When calcium lanthanum sulphide (CaLa₂S₄) (I-42d, no. 122) is calculated with r²SCAN, the longitudinal piezoelectric e constant maximised over direction is 0.43 C/m², the largest longitudinal piezoelectric modulus d is 7.2 pC/N, the max. piezo charge constant d (shear mode) is 15.0 pC/N, the hydrostatic charge coefficient dh (absolute value) is 0.0 pC/N, the largest longitudinal piezoelectric voltage constant is 37.9 mV m/N and the largest squared thickness coupling factor is 0.9 %.
We ran r²SCAN on RhSbTe (P2₁3, no. 198) and found that its longitudinal piezoelectric e constant maximised over direction is 0.22 C/m², its largest longitudinal piezoelectric modulus d is 1.8 pC/N, its max. piezo charge constant d (shear mode) is 3.1 pC/N, its hydrostatic charge coefficient dh (absolute value) is 0.0 pC/N, its largest longitudinal piezoelectric voltage constant is 6.9 mV m/N and its largest squared thickness coupling factor is 0.1 %.
We ran r²SCAN on Na2O2 (P-62m) and found that its longitudinal piezoelectric e constant maximised over direction is 0.17 C/m², its largest longitudinal piezoelectric modulus d is 2.4 pC/N, its max. piezo charge constant d (shear mode) is 4.7 pC/N, its hydrostatic charge coefficient dh (absolute value) is 0.0 pC/N, its largest longitudinal piezoelectric voltage constant is 56.1 mV m/N and its largest squared thickness coupling factor is 0.6 %.
We ran r²SCAN on CuAu-ordered InGaP2 (P-4m2) and found that its longitudinal piezoelectric e constant maximised over direction is 0.08 C/m², its largest longitudinal piezoelectric modulus d is 0.7 pC/N, its max. piezo charge constant d (shear mode) is 1.6 pC/N, its hydrostatic charge coefficient dh (absolute value) is 0.0 pC/N, its largest longitudinal piezoelectric voltage constant is 6.7 mV m/N and its largest squared thickness coupling factor is 0.0 %.
When the scandium aluminum nitride ScAl₃N₄ (Cm, no. 8) is calculated with r²SCAN, the longitudinal piezoelectric e constant maximised over direction is 1.81 C/m², the largest longitudinal piezoelectric modulus d is 12.1 pC/N, the max. piezo charge constant d (shear mode) is 15.2 pC/N, the hydrostatic charge coefficient dh (absolute value) is 2.7 pC/N, the largest longitudinal piezoelectric voltage constant is 98.0 mV m/N and the largest squared thickness coupling factor is 11.8 %.
When kesterite copper zinc silicon selenide is calculated with r²SCAN, the longitudinal piezoelectric e constant maximised over direction is 0.05 C/m², the largest longitudinal piezoelectric modulus d is 0.6 pC/N, the max. piezo charge constant d (shear mode) is 1.4 pC/N, the hydrostatic charge coefficient dh (absolute value) is 0.0 pC/N, the largest longitudinal piezoelectric voltage constant is 6.7 mV m/N and the largest squared thickness coupling factor is 0.0 %.
We ran r²SCAN on the lead zirconium titanium oxide Pb₃Zr₂TiO₉ (Cm, no. 8) and found that its longitudinal piezoelectric e constant maximised over direction is 4.97 C/m², its largest longitudinal piezoelectric modulus d is 92.2 pC/N, its max. piezo charge constant d (shear mode) is 221 pC/N, its hydrostatic charge coefficient dh (absolute value) is 16.1 pC/N, its largest longitudinal piezoelectric voltage constant is 98.9 mV m/N and its largest squared thickness coupling factor is 28.8 %.
We ran r²SCAN on the calcium bismuth oxide CaBiO₃ (R3, no. 146) and found that its longitudinal piezoelectric e constant maximised over direction is 1.78 C/m², its largest longitudinal piezoelectric modulus d is 19.8 pC/N, its max. piezo charge constant d (shear mode) is 19.6 pC/N, its hydrostatic charge coefficient dh (absolute value) is 9.6 pC/N, its largest longitudinal piezoelectric voltage constant is 83.1 mV m/N and its largest squared thickness coupling factor is 10.4 %.
We ran r²SCAN on TiBaSi₃O₉ (P-6c2, no. 188) and found that its longitudinal piezoelectric e constant maximised over direction is 0.01 C/m², its largest longitudinal piezoelectric modulus d is 0.1 pC/N, its max. piezo charge constant d (shear mode) is 0.2 pC/N, its hydrostatic charge coefficient dh (absolute value) is 0.0 pC/N, its largest longitudinal piezoelectric voltage constant is 0.9 mV m/N and its largest squared thickness coupling factor is 0.0 %.
We ran r²SCAN on LaAl₃B₄O₁₂ (R32, no. 155) and found that its longitudinal piezoelectric e constant maximised over direction is 0.96 C/m², its largest longitudinal piezoelectric modulus d is 5.9 pC/N, its max. piezo charge constant d (shear mode) is 12.8 pC/N, its hydrostatic charge coefficient dh (absolute value) is 0.0 pC/N, its largest longitudinal piezoelectric voltage constant is 57.2 mV m/N and its largest squared thickness coupling factor is 2.6 %.
We ran r²SCAN+rVV10 and r²SCAN on Ag2MgSnSe4 (I-42m) and found that its longitudinal piezoelectric e constant maximised over direction is 0.27 C/m², its largest longitudinal piezoelectric modulus d is 8.3 pC/N, its max. piezo charge constant d (shear mode) is 15.8 pC/N, its hydrostatic charge coefficient dh (absolute value) is 0.0 pC/N, its largest longitudinal piezoelectric voltage constant is 90.8 mV m/N and its largest squared thickness coupling factor is 1.1 %.
We ran r²SCAN on the scandium zirconium oxide Sc₂Zr₈O₁₉ (P-4m2, no. 115) and found that its longitudinal piezoelectric e constant maximised over direction is 0.62 C/m², its largest longitudinal piezoelectric modulus d is 7.3 pC/N, its max. piezo charge constant d (shear mode) is 19.1 pC/N, its hydrostatic charge coefficient dh (absolute value) is 0.0 pC/N, its largest longitudinal piezoelectric voltage constant is 18.5 mV m/N and its largest squared thickness coupling factor is 0.3 %.
When Ga2Te5 (Cc) is calculated with r²SCAN+rVV10 and r²SCAN, the longitudinal piezoelectric e constant maximised over direction is 1.00 C/m², the largest longitudinal piezoelectric modulus d is 68.0 pC/N, the max. piezo charge constant d (shear mode) is 173 pC/N, the hydrostatic charge coefficient dh (absolute value) is 4.5 pC/N, the largest longitudinal piezoelectric voltage constant is 124 mV m/N and the largest squared thickness coupling factor is 5.3 %.
We ran r²SCAN+U and HSE06 on the calcium manganese oxide CaMn₄O₆ (P2₁, no. 4) and found that its longitudinal piezoelectric e constant maximised over direction is 0.44 C/m², its largest longitudinal piezoelectric modulus d is 2.4 pC/N, its max. piezo charge constant d (shear mode) is 3.7 pC/N, its hydrostatic charge coefficient dh (absolute value) is 2.1 pC/N, its largest longitudinal piezoelectric voltage constant is 15.8 mV m/N and its largest squared thickness coupling factor is 0.6 %.
When the calcium molybdenum oxide Ca₃Mo₂O₇ (Cc, no. 9) is calculated with r²SCAN+U and HSE06, the longitudinal piezoelectric e constant maximised over direction is 0.45 C/m², the largest longitudinal piezoelectric modulus d is 4.5 pC/N, the max. piezo charge constant d (shear mode) is 5.9 pC/N, the hydrostatic charge coefficient dh (absolute value) is 0.5 pC/N, the largest longitudinal piezoelectric voltage constant is 28.9 mV m/N and the largest squared thickness coupling factor is 0.6 %.
When the magnesium cadmium zinc selenide MgCdZn₂Se₄ (I-42m, no. 121) is calculated with r²SCAN+rVV10 and r²SCAN, the longitudinal piezoelectric e constant maximised over direction is 0.18 C/m², the largest longitudinal piezoelectric modulus d is 3.1 pC/N, the max. piezo charge constant d (shear mode) is 6.1 pC/N, the hydrostatic charge coefficient dh (absolute value) is 0.0 pC/N, the largest longitudinal piezoelectric voltage constant is 39.0 mV m/N and the largest squared thickness coupling factor is 0.4 %.
When the magnesium cobalt fluoride MgCo₂F₆ (R3, no. 146) is calculated with r²SCAN+U and PBEsol+U, the longitudinal piezoelectric e constant maximised over direction is 0.09 C/m², the largest longitudinal piezoelectric modulus d is 1.1 pC/N, the max. piezo charge constant d (shear mode) is 2.9 pC/N, the hydrostatic charge coefficient dh (absolute value) is 0.1 pC/N, the largest longitudinal piezoelectric voltage constant is 24.9 mV m/N and the largest squared thickness coupling factor is 0.2 %.
We ran r²SCAN on Ca4Al6O13 (I-43m) and found that its longitudinal piezoelectric e constant maximised over direction is 0.39 C/m², its largest longitudinal piezoelectric modulus d is 4.9 pC/N, its max. piezo charge constant d (shear mode) is 8.5 pC/N, its hydrostatic charge coefficient dh (absolute value) is 0.0 pC/N, its largest longitudinal piezoelectric voltage constant is 83.0 mV m/N and its largest squared thickness coupling factor is 1.7 %.
We ran r²SCAN on the titanium nickel gallium antimonide Ti₂Ni₂GaSb (I-42d, no. 122) and found that its longitudinal piezoelectric e constant maximised over direction is 0.47 C/m², its largest longitudinal piezoelectric modulus d is 2.8 pC/N, its max. piezo charge constant d (shear mode) is 5.3 pC/N, its hydrostatic charge coefficient dh (absolute value) is 0.0 pC/N, its largest longitudinal piezoelectric voltage constant is 11.1 mV m/N and its largest squared thickness coupling factor is 0.3 %.
When the lanthanum silver aluminum sulfide La₂AgAlS₅ (Cmc2₁, no. 36) is calculated with r²SCAN, the longitudinal piezoelectric e constant maximised over direction is 0.40 C/m², the largest longitudinal piezoelectric modulus d is 9.5 pC/N, the max. piezo charge constant d (shear mode) is 17.3 pC/N, the hydrostatic charge coefficient dh (absolute value) is 2.6 pC/N, the largest longitudinal piezoelectric voltage constant is 54.5 mV m/N and the largest squared thickness coupling factor is 1.1 %.
When RhSF (P3m1) is calculated with r²SCAN+rVV10 and r²SCAN, the longitudinal piezoelectric e constant maximised over direction is 0.28 C/m², the largest longitudinal piezoelectric modulus d is 3.7 pC/N, the max. piezo charge constant d (shear mode) is 4.9 pC/N, the hydrostatic charge coefficient dh (absolute value) is 7.4 pC/N, the largest longitudinal piezoelectric voltage constant is 78.0 mV m/N and the largest squared thickness coupling factor is 3.6 %.
When the hafnium titanium oxide Hf₇TiO₁₆ (P1, no. 1) is calculated with r²SCAN, the longitudinal piezoelectric e constant maximised over direction is 3.34 C/m², the largest longitudinal piezoelectric modulus d is 21.6 pC/N, the max. piezo charge constant d (shear mode) is 30.1 pC/N, the hydrostatic charge coefficient dh (absolute value) is 24.2 pC/N, the largest longitudinal piezoelectric voltage constant is 73.2 mV m/N and the largest squared thickness coupling factor is 19.7 %.
When the silver beryllium tin sulfide Ag₂BeSnS₄ (I-4, no. 82) is calculated with r²SCAN, the longitudinal piezoelectric e constant maximised over direction is 0.31 C/m², the largest longitudinal piezoelectric modulus d is 6.5 pC/N, the max. piezo charge constant d (shear mode) is 15.1 pC/N, the hydrostatic charge coefficient dh (absolute value) is 0.0 pC/N, the largest longitudinal piezoelectric voltage constant is 73.9 mV m/N and the largest squared thickness coupling factor is 1.1 %.
When Zn₄TeSe₃ (P-43m, no. 215) is calculated with r²SCAN+rVV10 and r²SCAN, the longitudinal piezoelectric e constant maximised over direction is 0.01 C/m², the largest longitudinal piezoelectric modulus d is 0.1 pC/N, the max. piezo charge constant d (shear mode) is 0.2 pC/N, the hydrostatic charge coefficient dh (absolute value) is 0.0 pC/N, the largest longitudinal piezoelectric voltage constant is 1.2 mV m/N and the largest squared thickness coupling factor is 0.0 %.
We ran r²SCAN on Ca7NbSi4O17F (Pc) and found that its longitudinal piezoelectric e constant maximised over direction is 0.72 C/m², its largest longitudinal piezoelectric modulus d is 7.8 pC/N, its max. piezo charge constant d (shear mode) is 15.4 pC/N, its hydrostatic charge coefficient dh (absolute value) is 1.2 pC/N, its largest longitudinal piezoelectric voltage constant is 65.1 mV m/N and its largest squared thickness coupling factor is 2.7 %.
We ran r²SCAN+rVV10 and r²SCAN on AlAgP₂Se₆ (C2, no. 5) and found that its longitudinal piezoelectric e constant maximised over direction is 0.18 C/m², its largest longitudinal piezoelectric modulus d is 3.0 pC/N, its max. piezo charge constant d (shear mode) is 6.1 pC/N, its hydrostatic charge coefficient dh (absolute value) is 0.4 pC/N, its largest longitudinal piezoelectric voltage constant is 23.3 mV m/N and its largest squared thickness coupling factor is 0.3 %.
We ran r²SCAN+rVV10 and r²SCAN on HgTl₂GeTe₄ (I-42m, no. 121) and found that its longitudinal piezoelectric e constant maximised over direction is 0.46 C/m², its largest longitudinal piezoelectric modulus d is 17.3 pC/N, its max. piezo charge constant d (shear mode) is 30.6 pC/N, its hydrostatic charge coefficient dh (absolute value) is 0.0 pC/N, its largest longitudinal piezoelectric voltage constant is 62.6 mV m/N and its largest squared thickness coupling factor is 1.8 %.
We ran r²SCAN+rVV10 and r²SCAN on C₂H₃InO₅ (I-42d, no. 122) and found that its longitudinal piezoelectric e constant maximised over direction is 0.11 C/m², its hydrostatic charge coefficient dh (absolute value) is 0.0 pC/N, its largest squared thickness coupling factor is 0.4 %, its maximum thickness-shear electromechanical coupling coefficient k² is 3.5 %, its highest transverse thin-film piezoelectric coefficient e31,f is 0.21 C/m² and its highest figure of merit for piezoelectric energy harvesting is 0.88 GPa.
When SnMg₂GeP₄ (I-4, no. 82) is calculated with r²SCAN, the longitudinal piezoelectric e constant maximised over direction is 0.15 C/m², the largest longitudinal piezoelectric modulus d is 1.7 pC/N, the max. piezo charge constant d (shear mode) is 3.7 pC/N, the hydrostatic charge coefficient dh (absolute value) is 0.0 pC/N, the largest longitudinal piezoelectric voltage constant is 18.1 mV m/N and the largest squared thickness coupling factor is 0.2 %.
We ran r²SCAN on BaZnSnF6 (P3) and found that its longitudinal piezoelectric e constant maximised over direction is 1.35 C/m², its largest longitudinal piezoelectric modulus d is 30.9 pC/N, its max. piezo charge constant d (shear mode) is 61.5 pC/N, its hydrostatic charge coefficient dh (absolute value) is 12.2 pC/N, its largest longitudinal piezoelectric voltage constant is 161 mV m/N and its largest squared thickness coupling factor is 11.1 %.
When Cd₅SeS₄ (R3m, no. 160) is calculated with r²SCAN+rVV10 and r²SCAN, the longitudinal piezoelectric e constant maximised over direction is 0.37 C/m², the largest longitudinal piezoelectric modulus d is 7.6 pC/N, the max. piezo charge constant d (shear mode) is 13.1 pC/N, the hydrostatic charge coefficient dh (absolute value) is 0.1 pC/N, the largest longitudinal piezoelectric voltage constant is 89.9 mV m/N and the largest squared thickness coupling factor is 1.8 %.
We ran r²SCAN+rVV10 and r²SCAN on Ag₂SiTe₃ (Cmc2₁, no. 36) and found that its longitudinal piezoelectric e constant maximised over direction is 0.13 C/m², its largest longitudinal piezoelectric modulus d is 3.1 pC/N, its max. piezo charge constant d (shear mode) is 5.3 pC/N, its hydrostatic charge coefficient dh (absolute value) is 1.7 pC/N, its largest longitudinal piezoelectric voltage constant is 29.0 mV m/N and its largest squared thickness coupling factor is 0.2 %.